Calculated properties

Task: estimate the SCAN result for trigonal CoPd2Si6 (space group #164).
Answer: ΔE_f -0.3 eV atom⁻¹

Q: What does PBEsol+D3(BJ) give for tetragonal RbMg4P2As (space group #123)?
A: The ΔE_f is -0.6 eV atom⁻¹.

Task: estimate the SevenNet-0+D3(BJ) (machine-learned potential) result for MgAl2GeO6 (space group R3).
Answer: ΔE_f -2.7 eV atom⁻¹

Q: What does r2SCAN+D3(BJ) give for monoclinic ordered K0.5Na0.25Li0.25CuSe (space group #12)?
A: The ΔE_f is -0.8 eV atom⁻¹.

Task: estimate the DFT (r2SCAN) result for tetragonal ZrMoNi2Ge4 (space group #99).
Answer: ΔE_f -0.3 eV atom⁻¹

Q: What does hybrid DFT (HSE06) give for tetragonal ordered PtTa0.75Nb0.25 (space group #139)?
A: The ΔE_f is -0.8 eV atom⁻¹.

Task: estimate the RPA@r2SCAN result for hexagonal Ti2Al (space group #189).
Answer: ΔE_f -0.3 eV atom⁻¹

Task: estimate the BLYP result for Au5Tl (space group Cmmm).
Answer: ΔE_f 0.1 eV atom⁻¹

Q: What does OFR2 give for Mg6AuGa (space group I4/mmm)?
A: The ΔE_f is -0.2 eV atom⁻¹.

Q: What does DFT-LDA give for rhombohedral InAlO3 (space group #161) (remark: doubtful: it includes the strain energy of another functional's geometry)?
A: The ΔE_f is -2.7 eV atom⁻¹.

Task: estimate the PET-MAD-S 1.6 (machine-learned potential) result for hexagonal NbSe (space group #194).
Answer: ΔE_f -0.7 eV atom⁻¹

Task: estimate the DFT-LDA result for tetragonal NbAuAl2 (space group #123).
Answer: ΔE_f -0.3 eV atom⁻¹

Q: What does DFT (r2SCAN) give for cubic IrCoCuAl (space group #216)?
A: The ΔE_f is -0.3 eV atom⁻¹.

Q: What does DFT (PBEsol) give for rhombohedral PbCdSeTe (space group #160)?
A: The ΔE_f is -0.4 eV atom⁻¹.

Task: estimate the SevenNet-0 (machine-learned potential) result for tetragonal MnW3V8 (space group #115).
Answer: ΔE_f 0.0 eV atom⁻¹

Task: estimate the PET-OMAD-S (machine-learned potential) result for orthorhombic ordered KLiSe0.5S0.5 (space group #74).
Answer: ΔE_f -1.2 eV atom⁻¹

Q: What does PET-MAD-S 1.6 (machine-learned potential) give for tetragonal Ru3PtGeSi3 (space group #99)?
A: The ΔE_f is -0.4 eV atom⁻¹.

Task: estimate the DFT-LDA result for beta-cristobalite SiO2 (space group #122).
Answer: ΔE_f -3.1 eV atom⁻¹
In experiments on SiO2 (phase not stated), the formation enthalpy is -217.7 kcal/mol (298 K, crystalline).

Task: estimate the vdW-DF-cx result for tetragonal La2CdO2 (space group #139).
Answer: ΔE_f -2.5 eV atom⁻¹

Task: estimate the DFT (r2SCAN) result for trigonal In4Al2As3Bi3 (space group #156).
Answer: ΔE_f -0.2 eV atom⁻¹

Q: What does PET-MAD-S 1.6 (machine-learned potential) give for rhombohedral Lu2C3N6 (space group #155)?
A: The ΔE_f is -0.9 eV atom⁻¹.

Task: estimate the MACE-MPA-0 (machine-learned potential) result for orthorhombic MnPd5 (space group #65).
Answer: ΔE_f -0.2 eV atom⁻¹

Task: estimate the rVV10 result for MoSeTe (space group Pm).
Answer: ΔE_f -0.4 eV atom⁻¹

Q: What does PET-MAD-S 1.6 (machine-learned potential) give for orthorhombic TiMoSi2 (space group #25)?
A: The ΔE_f is -0.4 eV atom⁻¹.